DFT results

Q: What does r2SCAN give for the CsAg3Cu4Al8Te16(100) surface (I-4)?
A: The γ_surf is 0.37 J/m².

Q: What does the study of adsorption in HSE06 (starting from r2SCAN+rVV10's structures) give for the ordered chalcopyrite zinc tin phosphide(110) surface?
A: The ΔE_O* (HSE06) is 0.76 eV, the ΔE_S* (HSE06) is 0.05 eV and the HSE06 adsorption energy difference ΔE_O* − ΔE_S* is 0.71 eV.

Task: estimate the r2SCAN result for AgGe15Te8Se8 (P1).
Answer: rigidity modulus 18 GPa and Young's modulus 44 GPa

Task: estimate the r2SCAN result for the intermetallic HfMoAl6(112) surface (P4/mmm).
Answer: WF 4.27 eV

Q: What does r2SCAN+U give for Mg3Fe3(AsO4)4 (P21/c)?
A: The average volume per atom is 12.4 Å³ per atom.

Task: estimate the r2SCAN result for the (10-11) surface of Hf4GaAlC2 (P-6m2).
Answer: γ_surf 2.17 J/m²

Task: estimate the r2SCAN+D4 result for the GeNbTe6(20-1) surface (C2/m).
Answer: WF 4.26 eV

Task: estimate the r2SCAN result for Sr23LuZr4O32 (Cmmm).
Answer: average volume per atom 17.2 Å³ per atom

Task: estimate the r2SCAN0 result for LiBiO3 (Pccn).
Answer: calculated energy gap 2.86 eV
Experiment gives it a band gap of 1.63 eV.

Task: estimate the r2SCAN result for eta-carbide-type Ti3Zn3O.
Answer: surface energy for the energetically favored orientation and termination 1.60 J/m²

Q: What does r2SCAN+rVV10 give for palladium selenite (C2/m) (gap: HSE06, wavelength: 589, thickness: 500)?
A: The calculated Kane energy E_P of the lowest direct interband transition is 0.00 eV.

Q: What does r2SCAN give for the intermetallic Nb5W3(104) surface (P4/mmm)?
A: The γ_surf is 2.70 J/m².